Within transition-state theory on RPBE//r2SCAN+rVV10, the etch step (*Ge)(*GeH)2GeF + HF(g) + H2O(g) → (*GeH)2GeF2 + *GeH + H2O(g) (HF breaking the Ge-Ge back bond, with H2O as the proton's relay) on Ge(110) surface with each topmost Ge atom bonded to one H atom (supercell cross-section 1.36 nm²) (remark: r2SCAN+rVV10 missed its lab check on barriers; a higher saddle may lie on the way; a lower path may exist) is found to have a log10 of the rate constant of crossing the barrier in s⁻¹ (from the adsorbed state, 25 °C) of -23.5, a log10 of the rate constant of crossing the barrier in s⁻¹ (from the adsorbed state, 250 °C) of -8.7 and a log10 of the rate constant of crossing the barrier in s⁻¹ (from the adsorbed state, 600 °C) of -0.9.